Calculations on the 180° domain wall on (10-10) in R3c LiNbO3 (the X wall, at +2% biaxial strain across the polar axis) with DFT-PBEsol yield a DW width 2ξ from tanh fit of 2.2 angstrom.
Calculations on the (110) boundary between ferroelectric domains with polarizations 180° apart in tetragonal PbTiO3 with r2SCAN+rVV10 (remark: this method missed its lab check) yield a DW width 2ξ from tanh fit of 2.7 angstrom.